Computed values

Formula  Symmetry  Theory  Theoretical density [g/cc]  Cohesive energy [eV/atom]
NaMoNF4  Cc  r2SCAN  3.23  4.50